{"compound": "chalcopyrite AgGaSe₂", "space_group": "I4̄2d", "method": "r²SCAN", "length of lattice vector a [Å]": 6.009, "unit-cell parameter c [Å]": 11.01, "ρ [g cm⁻³]": 5.604, "average nearest-neighbor distance [Å]": 2.480, "experimental value": "a = 5.985, c = 10.9 Å (chalcopyrite, 298 K), density = 5.84 g/cm³ (chalcopyrite, X-ray)"}
{"compound": "LaLuP2", "space_group": "Imma", "method": "r²SCAN", "average volume per atom [Å3/atom]": 24.6}
{"compound": "tetragonal Al₂CoCu", "space_group": "P4/mmm", "method": "GGA-PBEsol", "ρ [g cm⁻³]": 6.064, "average nearest-neighbor distance [Å]": 2.478, "length of lattice vector a [Å]": 2.859, "unit-cell parameter c [Å]": 5.910, "average distance from the Co site to its 14 nearest neighbors [Å]": 2.640}
{"compound": "trigonal CuNi", "space_group": "P3m1", "method": "WC", "average DOS within approximately ±0.2 eV of the Fermi level [states/eV per atom]": 1.143, "Fermi velocity averaged over the Fermi surface [10⁵ m/s]": 2.517, "spin polarisation in the vicinity of the Fermi level [%]": -60.35, "highest spin moment of any atom [μ_B]": 0.439}